Computed values

Si3GeCSn in Cm; r²SCAN; density 4.206 g/cm³; mean distance to the nearest neighbour 2.134 Å; lattice constant a 16.56 Å; lattice constant b 3.731 Å; lattice constant c 7.551 Å; β of the conventional cell 103.2 °
Pb4S2TeSe in Fmm2; r²SCAN; density 7.552 g/cm³; mean distance to the nearest neighbour 2.935 Å; lattice constant a 8.733 Å; lattice constant b 12.32 Å; lattice constant c 8.988 Å; mean distance from Te to its 6 nearest neighbours 3.158 Å